DFT results

At the PBEsol+D3(BJ) level, chlorine substituting for sulfur (Cl_S) (next to 4 Cd) in ordered Cd₀.₅Zn₀.₅S₀.₅Se₀.₅ (space group P3m1) (25% Cl) (remark: doubtful) shows a net magnetic moment of the simulation cell (spin only) of 0.119 Bohr magnetons and a highest spin magnetic moment among all atomic sites of 0.020 Bohr magnetons. At the GGA-PBEsol level, the neutral oxygen vacancy (V_O) (site 1 of 2) in Tl₂Cr₂PbO₈ (space group R3̄m) (26-atom cell) shows a net magnetic moment of the simulation cell (spin only) of 2 Bohr magnetons and a highest spin magnetic moment among all atomic sites of 1.398 Bohr magnetons.